* baddeleyite-type HfO2, Y_Hf-Al_Hf pair: HSE06 (remark: the host may rearrange around Al_Hf–Y_Hf(0)) binding energy of the complex (neutral defects, > 0 is attractive) 1.71 eV